[r²SCAN] a-InGaZnO₄ (cooling rate 3 K/ps), O atom (bonded to 1 In, 1 Ga and 1 Zn; to 1 In, 2 Ga and 1 Zn without the defect; 1.85 Å from the defect) at interstitial H (charge +1; as a hydroxyl; nearest metals Ga at 2.3 Å, Ga at 2.7 Å, In at 2.8 Å, Zn at 2.9 Å and In at 3.0 Å) (remark: such values missed their lab check; a learned potential made the glass; includes a lasting rearrangement of the glass): ¹⁷O quadrupole coupling constant (C_Q) = -2.94 MHz, electric field gradient asymmetry parameter = 0.76